DFT results

Crystal & Space group & Case & Functional & Remark & Result \\
\hline
tetragonal CrNb$_4$ & I4/m, no. 87 & - & HSE06 & - & near-Fermi-level density of states (DOS, window half-width ≈ 0.2 eV) 1.015 states/eV per atom \\
orthorhombic InAl$_4$P$_4$As & Imm2, no. 44 & - & PBEsol & - & VRH shear modulus G 40.79 GPa; Young's modulus (Voigt–Reuss–Hill average) 104.6 GPa; ν (Hill average) 0.282; empirically estimated Vickers hardness 6.159 GPa; longitudinal wave velocity of the polycrystalline aggregate 6.471 km s⁻¹ \\
triclinic C$_{18}$H$_4$Cl$_4$As$_4$S$_4$ & P$\bar{1}$, no. 2 & - & rVV10 & without LO-TO splitting & highest phonon wavenumber at q = 0 (without LO–TO splitting) 3104 cm-1 \\
VCo2Si3 & R3m & +1.5% uniaxial strain along [0001] & SevenNet-0 (machine-learned potential) & - & mean atomic volume 13 Å³ per atom \\
tetragonal TiSiSe & P4/nmm, no. 129 & - & r²SCAN & doubtful: it relaxed to a cell whose proportions differ from the given one's by over 8% & B$_0$ 57 GPa \\
tetragonal Mn$_4$NO & I4$_1$md, no. 109 & - & PBEsol & not the ground state & near-Fermi-level density of states (DOS, window half-width ≈ 0.4 eV) 0.958 states/eV per atom; spin polarization ratio near the Fermi energy 4.65 %; max. atomic spin moment m$_s$ 2.273 μB \\
cubic CrRu$_3$ & Pm$\bar{3}$m, no. 221 & ε_[001] = +1.6%, uniaxial & vdW-DF-cx & - & near-Fermi-level density of states (DOS, window half-width ≈ 0.2 eV) 1.075 states/eV per atom; mean carrier speed at the Fermi energy 4.358 10⁵ m/s; E$_{strained}$ − E$_{unstrained}$ 3.159 meV/atom; longitudinal stress in uniaxial tension (+) or compression (−) 4.441 GPa \\
hexagonal K$_4$Na$_2$SbBi & P$\bar{6}$m2, no. 187 & ε_[1$\bar{1}$00] = -2.4%, uniaxial & evGW0@r²SCAN & - & calculated E$_g$^dir 0.859 eV \\
cubic W$_3$Pb & Pm$\bar{3}$n, no. 223 & biaxial ε$_∥$ = +1.5%, (111) plane & LDA & - & near-Fermi-level density of states (DOS, window half-width ≈ 0.2 eV) 0.557 states/eV per atom; E$_{strained}$ − E$_{unstrained}$ 6.707 meV/atom; ⟨σ$_∥$⟩ (tension positive) 4.172 GPa \\
orthorhombic Sn$_2$Ge$_3$Se$_2$Te$_3$ & Imm2, no. 44 & - & PET-OMat-S (machine-learned potential) & without LO-TO splitting & highest phonon wavenumber at q = 0 (without LO–TO splitting) 173 cm-1 \\
FeRu5Sn6 & C2/m & - & HISS & - & mean atomic volume 19 Å³ per atom \\
Pu2O2S & P-3m1 & - & LDA & - & max. atomic spin moment m$_s$ 4.552 μB \\